First-principles data

With RPBE at r²SCAN's lattice, we obtain for the C-C pair (C$_{Si}$–C$_{Si}$) in beta-Si$_{3}$N$_{4}$ (charge state -4, C1 symmetry, close to Cs) (remark: the structure may be metastable in r2SCAN; further local modes may be missing) a smallest bond length r(C–N) at the defect centre of 1.201 Å and a length of the defect's C-C bond of 1.319 Å.